Simulation summary

* BaF2(111), reaction Ba(CH3)2* → Ba vacancy + Ba(CH3)2(g) at a top Ba atom (originally bonded to 7 F), 1.48 nm² cell: rev-vdW-DF2//r2SCAN+rVV10 (remark: not checked against measurements) energy required for desorption of the etch product 4.93 eV
* adsorbate-free Mo(110) surface, ordered monolayer of the sulfonic acid C10H5F17O3S (R-SO3H → RSO3* + ½ H2, R = 1H,1H,2H,2H-perfluorodecyl), 2.86 molecules per nm², 1 per cell: rev-vdW-DF2 n(gauche) for the tail bonds 0 per cell, number of adsorbate–surface bonds averaged over the molecules 3 per molecule, mean bonding distance between oxygen in the molecule and molybdenum in the surface 2.26 Å
* amorphous In-Ga-Zn oxide (In:Ga:Zn = 10:1:1), O atom (bonded to 3 In; 3.11 Å from the defect) at an O vacancy holding one H (charge -1; as H on metal; the missing O was bonded to 4 In; nearest metals In at 2.0 Å, In at 2.0 Å, In at 2.5 Å, In at 2.5 Å and Zn at 3.4 Å): HSE06 on r2SCAN geometries (remark: such values missed their lab check; a learned potential made the glass; it may ionize in a larger cell; metals trap two of the electrons, and in HSE06 such forms are almost never as stable as charge +1) NQCC C_Q for ¹⁷O 4.16 MHz
* cubic Ir (Fm-3m, #225), Al impurity on the (111) surface, unreconstructed, with the B step (close-packed, with a triangular microfacet), on the vicinal (332) surface with terraces 12.5 Å wide, one Al per 8.1 Å of step, with Al in place of a step-edge Ir atom: PBEsol (remark: converged only to about 0.04 eV) WF shift vs. the pristine surface -0.16 eV